Compound & Space group & System & Theory & Result \\
\hline
Al5 Pt4 Rh1 & P4/m & - & DFT (r2SCAN) & lattice parameter a 6.763 Å; cell parameter along the c axis 3.107 Å \\
MgTa2O6 & P42/mnm & Ru substituting for Ta, 1 in 8 & DFT (r2SCAN) & lattice parameter a 4.713 Å; cell parameter along the c axis 9.166 Å; doped-site bond distance d_avg, averaged over the 6 nearest neighbours 1.956 Å; volumetric strain based on volume per atom -0.753 % \\
Co3 Ti1 & I4/mmm & - & DFT (PBEsol) & lattice parameter a 3.548 Å; cell parameter along the c axis 7.188 Å; ρ 8.246 g cm⁻³; mean nearest-neighbour (NN) spacing 2.509 Å; mean interatomic distance between titanium and its 12 nearest neighbouring atoms 2.520 Å \\
Al1 Mn1 V4 & P4/mmm & substitutional Zr impurity at the vanadium site (Zr_V) (next to 4 Al, 1 Mn and 9 V), 1 out of 16 & DFT (r2SCAN) & lattice parameter a 2.962 Å; cell parameter along the c axis 9.192 Å; doped-site bond distance d_avg, averaged over the 14 nearest neighbours 2.869 Å; volumetric strain based on volume per atom 3.193 % \\
Pd2Te3 & R-3m & - & DFT (r2SCAN) & lattice parameter a 4.013 Å; cell parameter along the c axis 25.33 Å \\
Ge2 In1 O7 Sc1 & C2 & substitutional Y impurity at the Sc site (Y_Sc), 1 out of 4 & DFT (r2SCAN) & lattice parameter a 6.699 Å; b-axis length 8.772 Å; cell parameter along the c axis 4.913 Å; doped-site bond distance d_avg, averaged over the 6 nearest neighbours 2.302 Å; volumetric strain based on volume per atom 0.899 % \\
Al1 Mo5 Nb6 & C2/m & substitutional Ti impurity at the Nb site (Ti_Nb) (next to 2 Al, 6 Mo and 6 Nb), 1 out of 12 & DFT (r2SCAN) & lattice parameter a 7.881 Å; b-axis length 13.69 Å; cell parameter along the c axis 4.517 Å; doped-site bond distance d_avg, averaged over the 14 nearest neighbours 2.962 Å; volumetric strain based on volume per atom -0.521 % \\
C2 Si1 Ti1 & P63mc & - & DFT (r2SCAN) & lattice parameter a 3.183 Å; cell parameter along the c axis 10.68 Å \\
CaPdAgZn & R3m & Cu substituting for Pd, 1 in 8 & DFT (r2SCAN) & lattice parameter a 4.424 Å; cell parameter along the c axis 14.63 Å; doped-site bond distance d_avg, averaged over the 10 nearest neighbours 2.843 Å; volumetric strain based on volume per atom -0.307 % \\
O8 Sc1 Ta2 Y1 & P2 & - & DFT (r2SCAN) & lattice parameter a 4.973 Å; b-axis length 5.685 Å; cell parameter along the c axis 5.201 Å; ρ 7.055 g cm⁻³; mean nearest-neighbour (NN) spacing 1.968 Å; conventional unit-cell parameter β 93.25 deg \\
Ir1 Ni3 Pt3 & R-3 & - & DFT (r2SCAN) & lattice parameter a 7.035 Å; cell parameter along the c axis 13.07 Å; ρ 16.96 g cm⁻³; mean nearest-neighbour (NN) spacing 2.569 Å; shortest interatomic distance d_min 2.569 Å \\
Co4Ga3Ge & P4/mmm & Fe substituting for Co (8-fold site), 1 in 16 & DFT (PBEsol) & lattice parameter a 2.845 Å; cell parameter along the c axis 11.44 Å; doped-site bond distance d_avg, averaged over the 8 nearest neighbours 2.455 Å; volumetric strain based on volume per atom -0.053 % \\
In3GaN2As2 & Amm2 & Cd substituting for Ga, 1 in 4 & DFT (r2SCAN) & lattice parameter a 3.780 Å; b-axis length 7.718 Å; cell parameter along the c axis 11.13 Å; doped-site bond distance d_avg, averaged over the 2 nearest neighbours 2.402 Å; volumetric strain based on volume per atom 1.098 % \\
La2Rh4AgSb3 & P-4m2 & Sr substituting for La, 1 in 8 & DFT (r2SCAN) & lattice parameter a 4.402 Å; cell parameter along the c axis 10.99 Å; doped-site bond distance d_avg, averaged over the 16 nearest neighbours 3.449 Å; volumetric strain based on volume per atom 0.142 % \\
RuNi3Al4 & P4/mmm & Pt substituting for Ni (next to 8 Al and 6 Ni), 1 in 12 & DFT (r2SCAN) & lattice parameter a 2.972 Å; cell parameter along the c axis 11.20 Å; doped-site bond distance d_avg, averaged over the 14 nearest neighbours 2.710 Å; volumetric strain based on volume per atom 1.397 % \\
N5 Nb2 Ti1 Zr2 & I4mm & - & DFT (r2SCAN) & lattice parameter a 3.147 Å; cell parameter along the c axis 22.38 Å; ρ 7.284 g cm⁻³; mean nearest-neighbour (NN) spacing 2.178 Å; shortest interatomic distance d_min 2.109 Å \\
Mo2 Ru1 Ti2 & I4/mmm & substitutional Mg impurity at the Ti site (Mg_Ti), 1 out of 10 & DFT (r2SCAN) & lattice parameter a 3.112 Å; cell parameter along the c axis 15.71 Å; doped-site bond distance d_avg, averaged over the 14 nearest neighbours 2.901 Å; volumetric strain based on volume per atom 0.325 % \\
Y3AlC3 & Pmma & - & DFT (r2SCAN) & lattice parameter a 7.051 Å; b-axis length 3.582 Å; cell parameter along the c axis 9.970 Å \\
ordered HfSn0.5Ge0.5O4 & Cmm2 & substitutional Ga impurity at the Sn site (Ga_Sn), 1 out of 4 & DFT (r2SCAN) & lattice parameter a 6.645 Å; b-axis length 6.651 Å; cell parameter along the c axis 6.252 Å; doped-site bond distance d_avg, averaged over the 6 nearest neighbours 2.015 Å; volumetric strain based on volume per atom -0.851 % \\
Cl2 Cu1 O2 Sr2 & I4/mmm & substitutional I impurity at the Cl site (I_Cl), 1 out of 10 & DFT (r2SCAN) & lattice parameter a 3.950 Å; cell parameter along the c axis 16.71 Å; doped-site bond distance d_avg, averaged over the 14 nearest neighbours 3.528 Å; volumetric strain based on volume per atom 5.431 % \\
S3 Ti1 & P21/m & substitutional Co impurity at the Ti site (Co_Ti), 1 out of 8 & r2SCAN+rVV10 & lattice parameter a 4.949 Å; b-axis length 3.430 Å; cell parameter along the c axis 8.889 Å; doped-site bond distance d_avg, averaged over the 8 nearest neighbours 2.593 Å; volumetric strain based on volume per atom 0.715 % \\
Ni4 P4 Ti5 & P-1 & substitutional Co impurity at the Ni site (Co_Ni), 1 out of 8 & DFT (r2SCAN) & lattice parameter a 3.481 Å; b-axis length 7.101 Å; cell parameter along the c axis 7.102 Å; doped-site bond distance d_avg, averaged over the 12 nearest neighbours 2.548 Å; volumetric strain based on volume per atom -0.200 % \\
Ag1 Ca1 La1 Si3 & Fmmm & - & DFT (r2SCAN) & lattice parameter a 8.335 Å; b-axis length 8.776 Å; cell parameter along the c axis 14.49 Å \\
Nb1 Si4 Ti1 & F222 & - & DFT (PBEsol) & lattice parameter a 4.781 Å; b-axis length 8.254 Å; cell parameter along the c axis 8.569 Å; ρ 4.971 g cm⁻³; mean nearest-neighbour (NN) spacing 2.533 Å; shortest interatomic distance d_min 2.516 Å \\